SevenNet-0 (machine-learned potential) gives rhombohedral In₄BSb₅ (space group R3m, rhombohedral) a K0 of 36 GPa. HSE06 gives tetragonal CsKGa₂Pb₂ (space group P4mm, tetragonal) (remark: doubtful: it relaxed to a cell whose proportions differ from the given one's by over 8%) a K0 of 13 GPa. PBEsol gives hexagonal Mg₃Ru (space group P6₃/mmc, hexagonal) a K0 of 77 GPa. MACE-MPA-0 (machine-learned potential) predicts that AuCu2Zn (space group I-4m2) has a K0 of 126 GPa. PET-OMat-S (machine-learned potential) predicts that tetragonal In₄NP₂As (space group P-4m2, tetragonal) has a K0 of 64 GPa. MACE-MPA-0 (machine-learned potential) gives tetragonal TaMo₂Pt (space group P4₂/mmc, tetragonal) a K0 of 274 GPa. MACE-MPA-0 (machine-learned potential) predicts that tetragonal Y₃Ir₂Zn (space group P4/mmm, tetragonal) (remark: doubtful: the cell is unstable against strain in DFT) has a K0 of 102 GPa. PET-MAD-S 1.6 (machine-learned potential) gives cubic Nb₆VAl (space group Pm-3, cubic) a K0 of 141 GPa. PET-OMat-S (machine-learned potential) predicts that tetragonal Y₃Ru₂Au (space group P4/mmm, tetragonal) has a K0 of 98 GPa. PBEsol gives CaGa2SiN4 (space group I-42m) a K0 of 152 GPa. PBEsol predicts that tetragonal B₇NP₆ (space group I-4m2, tetragonal) has a K0 of 182 GPa. PET-OMat-S (machine-learned potential) predicts that tetragonal Ba₂HfS₂Se₂ (space group I4/mmm, tetragonal) has a K0 of 52 GPa.